Calculated properties

At the r²SCAN level, a 2D sheet of Nb3ReSe8 shows a density of states within about 0.4 eV of the Fermi energy of 0.222 states/eV per atom, a spin polarization ratio near the Fermi energy of -19.05 % and a highest spin moment of any atom of 0.658 μB.
According to HSE06, a neutral Zr vacancy defect (VZr) (site 3 of 3) in Zr5C4N (space group Immm) (30-atom simulation cell, with respect to the elemental phases) (remark: doubtful: it includes the strain energy of another functional's geometry) has a formation energy E_f of 8.57 eV.
At the r²SCAN+rVV10 level, a Na-for-Al substitution (NaAl) (site 1 of 2) in monocalcium aluminate (space group P21/m) (substitution level 1/8) shows a total magnetic moment per cell of 2 μB and a highest spin moment of any atom of 0.529 μB.
According to HSE06, LaSeO3F (space group P-1) has a volume of 19.6 A^3/atom.
According to AM05, a neutral Ga vacancy defect (Va_Ga) (4-fold site) in VGa2O4 (space group Imma) (28-atom simulation cell, with respect to the elemental phases) (remark: doubtful: it includes the strain energy of another functional's geometry) has a formation energy E_f of -0.48 eV.
At the LDA level, a Sb-for-Se substitution (SbSe) in a sheet of Ga4TeSeS2 (substitution level 1/4) (remark: doubtful) shows a workfunction of 5.40 eV.
According to HISS, a neutral Pd vacancy defect (VPd) (next to 4 Au and 8 Pd) in PtPd6Au (space group P4/mmm) (32 atoms per supercell) has a density of states within about 0.4 eV of the Fermi energy of 0.895 states/eV per atom.
According to r²SCAN, a neutral Si vacancy defect (VSi) (site 4 of 4) in TiSi4C5 (space group Cm) (30 atoms per supercell) has an average outward breathing displacement of the defect's nearest neighbours of 0.235 Å and a maximum atomic displacement in the host lattice of 0.287 Å.
According to PET-OMat-S (machine-learned potential), LaCoAs2 (space group P4/nmm) has a ΔEf of -0.86 eV/atom.
According to r²SCAN, the (110) surface of Rh3Cu4 (space group I4/mmm) (5.7 Å film) has a mean NN distance of 2.491 Å, a distance between the top and bottom atomic planes of the slab of 3.763 Å and a smallest interatomic separation of 2.427 Å.
At the rMS-RPBEl level, a Mn-for-Cr substitution (Mn_Cr) (next to 8 Cr) in V3Cr4 (space group R-3) (substitution level 1/16) shows a density of states within about 0.4 eV of the Fermi energy of 0.799 states/eV per atom.
According to HSE06, a Eu-for-Ba substitution (EuBa) in BaAuZn2Ga (space group I4mm) (substitution level 1/5) has a density of states within about 0.4 eV of the Fermi energy of 0.400 states/eV per atom, a spin polarization ratio near the Fermi energy of 0.61 %, a total magnetic moment per cell of 7.483 μB and a highest spin moment of any atom of 7.013 μB.
At the r²SCAN+SOC level, a Tl-for-In substitution (TlIn) (9-fold site) in La3NiIn5 (space group P31m) (substitution level 1/15) shows a density of states within about 0.4 eV of the Fermi energy of 0.504 states/eV per atom.
According to r²SCAN, Al substituting for Au in A15 V3Au (space group Pm-3n) (1 in 8) has a unit-cell parameter a of 4.831 Å, an average distance from the dopant site to its 12 nearest neighbors of 2.634 Å and a lattice volume change on a per-atom basis of -0.574 %.
At the PBEsol level, a (100) slab of CuZn2Al (space group I4/mmm) (7.5 Å thick film) shows a workfunction of 4.50 eV.
At the vdW-DF level, a Cl-for-O substitution (ClO) (site 2 of 2) in 6H-BaFeO3 (space group P63/mmc) (substitution level 1/18) shows a density of states within about 0.4 eV of the Fermi energy of 0.288 states/eV per atom, a spin polarization ratio near the Fermi energy of -92.21 %, a total magnetic moment per cell of 18.99 μB and a highest spin moment of any atom of 3.545 μB.
At the r²SCAN+rVV10 level, a Te-for-B substitution (Te_B) in AlB2-type vanadium diboride (space group P6/mmm) (doped with 6.25% tellurium) shows a density of states within about 0.4 eV of the Fermi energy of 0.542 states/eV per atom.
At the r²SCAN level, a Mn-for-Nb substitution (MnNb) (site 1 of 2) in Nb3Ni5Sb5 (space group C2) (substitution level 1/6) shows a unit-cell parameter a of 13.05 Å, a cell parameter along the b axis of 5.928 Å, a lattice constant c of 9.222 Å, an average distance from the dopant site to its 4 nearest neighbors of 2.504 Å and a lattice volume change on a per-atom basis of -0.311 %.
At the SevenNet-l3i5 (machine-learned potential) level, La4CoBi2 (space group I4/mmm) shows a bulk elastic modulus of 51 GPa.
At the PBEsol level, a neutral Cl-on-As antisite defect (ClAs) (site 1 of 2) in Ba4As2ClI (space group P2/m) (32-atom simulation cell, with respect to the elemental phases) shows a formation energy E_f of -1.20 eV.
At the PBEsol level, a (0001) slab of plutonium trichloride (space group P63/m) (4.2 Å thick film) shows a mean NN distance of 2.700 Å, a distance between the top and bottom atomic planes of the slab of 2.883 Å and a smallest interatomic separation of 2.700 Å.
According to r²SCAN, the (100) surface of Ti3GaAl2 (space group C2/m) (4.2 Å film) has a workfunction of 3.98 eV.
At the r²SCAN level, a neutral Ge vacancy (site 1 of 7) in Sn2Ge7C3 (space group Cm) (48-atom cell) shows a density of states within about 0.4 eV of the Fermi energy of 0.157 states/eV per atom.
At the r²SCAN level, a (010) slab of LaCuO3 (space group Pbcm) (19.0 Å thick film) shows an ionisation energy of 4.86 eV.